Simulation summary

V3FeN (Cmcm); HSE; density of states within about 0.4 eV of the Fermi energy: 0.600 states/eV per atom
V12RuGe3 (Pmmm), neutral V-on-Ge antisite (site 1 of 2), 32-atom cell; DFT-LDA; density of states within about 0.4 eV of the Fermi energy: 0.988 states/eV per atom
Sc2Co12P7 (P-6), neutral Sc vacancy (12-fold site), 42-atom cell; GGA-PBEsol (remark: doubtful: the average over energy may be far from the value at the Fermi level itself, and can even change the other way); density of states within about 0.4 eV of the Fermi energy: 0.714 states/eV per atom; spin polarisation in the vicinity of the Fermi level: 0.10 %
Co-Ga-Sn compound Co2Ga2Sn (P-3m1), Si-for-Ga substitution, Si doping level: 25%; WC; density of states within about 0.4 eV of the Fermi energy: 0.607 states/eV per atom
Ag-Au-Cu compound AgAu5Cu10 (Immm); r²SCAN; density of states within about 0.4 eV of the Fermi energy: 0.258 states/eV per atom; enthalpy of mixing ΔH_mix from the Cmmm end members Au3Cu5 and Ag3Cu5: -9.909 meV atom⁻¹
Sr3PtIn3Sn2 (P31m); GGA-PBEsol; density of states within about 0.4 eV of the Fermi energy: 0.410 states/eV per atom
NaZr2AsTe2 (R-3m), neutral As vacancy, 24-atom cell; r²SCAN; density of states within about 0.4 eV of the Fermi energy: 0.386 states/eV per atom
Ti-Nb-Mn compound Ti2NbMn3 (P4/mmm); AM05; density of states within about 0.4 eV of the Fermi energy: 0.997 states/eV per atom
vanadium nickel telluride (VNi2Te3) (P21/m), neutral Te on the Ni site (8-fold site), periodic cell with 24 atoms; BEEF-vdW; density of states within about 0.4 eV of the Fermi energy: 0.667 states/eV per atom
Ba-Ag-Sn compound BaAgSn (P4/nmm), neutral Ba-site vacancy, periodic cell with 24 atoms; HSE; density of states within about 0.4 eV of the Fermi energy: 0.558 states/eV per atom
lanthanum manganese germanide (LaMnGe) (P4/nmm), neutral Mn-site vacancy, periodic cell with 24 atoms; HSE (remark: doubtful: the result may owe much to the strain of another method's geometry); density of states within about 0.4 eV of the Fermi energy: 0.529 states/eV per atom; spin polarisation in the vicinity of the Fermi level: -22.16 %
Ti3O4 (I4/mmm), F substituting for O (4-fold site), 1 in 20; GGA-PBEsol; density of states within about 0.4 eV of the Fermi energy: 0.397 states/eV per atom
iron indium gallium oxide (FeInGaO4) (Imma); HSE; density of states within about 0.4 eV of the Fermi energy: 0.018 states/eV per atom; maximum spin magnetic moment on a single atom: 3.604 μB
Zr4P3S (R-3m), Nb-for-Zr substitution (next to 6 P), 1-in-16 replacement; optPBE-vdW (remark: doubtful: the cells may differ in a second way, such as a distortion that only some of them made, so their differences needn't come from the stated change); density of states within about 0.4 eV of the Fermi energy: 0.461 states/eV per atom
zirconium titanium chromium nitride (Zr2Ti4CrN7) (I4/mmm), Mn-for-Ti substitution (site 1 of 2), Mn doping level: 25%; r²SCAN+rVV10 (remark: not the ground state); density of states within about 0.4 eV of the Fermi energy: 0.347 states/eV per atom; spin polarisation in the vicinity of the Fermi level: 3.33 %; net spin magnetisation per cell: 6.899 μB; maximum spin magnetic moment on a single atom: 3.832 μB
Ti-Cu-Sn compound Ti2CuSn (P4/mmm), Pd-for-Cu substitution, 1-in-8 replacement; HSE; density of states within about 0.4 eV of the Fermi energy: 0.734 states/eV per atom
Cu4GaP10 (R3m), neutral Cu vacancy (6-fold site), 30-atom cell; HSE; density of states within about 0.4 eV of the Fermi energy: 0.304 states/eV per atom
molybdenum nitride (Mo3N2) (R-3m); DFT-LDA; density of states within about 0.4 eV of the Fermi energy: 0.540 states/eV per atom
HfZr4TiN6 (P4mm), C substituting for N (site 6 of 6), 1 in 24; r²SCAN+SOC; density of states within about 0.4 eV of the Fermi energy: 0.341 states/eV per atom
hafnium tantalum niobium carbide (HfTa2Nb2C5) (C2/m), Ge-for-C substitution (next to 1 Hf, 2 Nb and 3 Ta), 1-in-15 replacement; GGA-PBEsol; density of states within about 0.4 eV of the Fermi energy: 0.327 states/eV per atom
Ba-In-Bi compound BaIn3Bi2 (C2/m); r²SCAN; density of states within about 0.4 eV of the Fermi energy: 0.370 states/eV per atom; Voigt–Reuss–Hill shear modulus: 10.65 GPa; Young's modulus E in the Hill approximation: 28.20 GPa; Poisson's ratio νH in the Hill approximation: 0.324; longitudinal wave velocity of the polycrystalline aggregate: 2.344 km/s; transverse elastic wave velocity in the polycrystal: 1.195 km/s
tin germanide (SnGe) (Cm), neutral Ge on the Sn site (next to 3 Ge and 1 Sn), periodic cell with 36 atoms; r²SCAN; density of states within about 0.4 eV of the Fermi energy: 0.076 states/eV per atom
zirconium titanium selenide (ZrTiSe4) (P2/m), As-for-Se substitution (next to 1 Ti and 2 Zr), 1-in-16 replacement; DFT-LDA; density of states within about 0.4 eV of the Fermi energy: 0.280 states/eV per atom
titanium zinc nitride (Ti3Zn3N) (Fd-3m), Cu-for-Zn substitution (12-fold site), 1-in-12 replacement; HSE; density of states within about 0.4 eV of the Fermi energy: 0.509 states/eV per atom
Y2Ir3GaSi4 (C222), Sn substituting for Si (site 3 of 3), 1 in 12; r²SCAN; density of states within about 0.4 eV of the Fermi energy: 0.425 states/eV per atom
tantalum iron phosphide (Ta4FeP) (P4/mcc); HSE12; density of states within about 0.4 eV of the Fermi energy: 0.468 states/eV per atom
4Ha-tantalum diselenide, Sb-for-Se substitution (site 3 of 4), 1-in-24 replacement; rVV10; density of states within about 0.4 eV of the Fermi energy: 0.722 states/eV per atom
yttrium tin arsenide (Y10Sn3As3) (P-62m), neutral As-site vacancy, periodic cell with 32 atoms; GGA-PBEsol; density of states within about 0.4 eV of the Fermi energy: 0.840 states/eV per atom
CaRuO3 (P6322); AM05; density of states within about 0.4 eV of the Fermi energy: 0.575 states/eV per atom
Al8C3N4 (R-3m), Fe substituting for Al (next to 1 C and 3 N), 1 in 24; HSE; density of states within about 0.4 eV of the Fermi energy: 0.061 states/eV per atom; spin polarisation in the vicinity of the Fermi level: 11.26 %; net spin magnetisation per cell: 4.839 μB; maximum spin magnetic moment on a single atom: 3.797 μB
Nb3B4 (C2/m), Se substituting for B (9-fold site), 1 in 20; r²SCAN-L; density of states within about 0.4 eV of the Fermi energy: 0.348 states/eV per atom
Al2AsSb (Cm), Te substituting for Sb (site 2 of 3), 1 in 8; r²SCAN+rVV10 (remark: doubtful); density of states within about 0.4 eV of the Fermi energy: 0.243 states/eV per atom